CsKRh2O4 in P2/m (temperature: 300) was studied in Boltzmann equation in PET-MAD (on a structure that the potential relaxed and DFT didn't), where its mean lattice thermal conductivity at 300 K by the Boltzmann equation in a learned potential equals 13.10 W/(m K), its lattice thermal conductivity in its best direction at 300 K by the Boltzmann equation in a learned potential equals 20.30 W/(m K), its lattice thermal conductivity in its worst direction at 300 K by the Boltzmann equation in a learned potential equals 5.60 W/(m K), its ratio of the best direction's lattice thermal conductivity to the worst's at 300 K by the Boltzmann equation in a learned potential equals 3.63, its mean lattice thermal conductivity with one isotope of each element at 300 K by the Boltzmann equation in a learned potential equals 13.10 W/(m K) and its mean width of the phonons, as a share of their frequency, at 300 K by the Boltzmann equation in a learned potential equals 1.0 %.